DFT results

Formula	Space group	Method	D(E) averaged from about 0.2 eV below to about 0.2 eV above EF [states/eV per atom]	Spin polarisation of the electronic states near the Fermi level [%]	Largest atomic spin magnetic moment [μB]
Ni₂AgCu₂	I4mm, #107	PBEsol	0.984	-56.50	0.407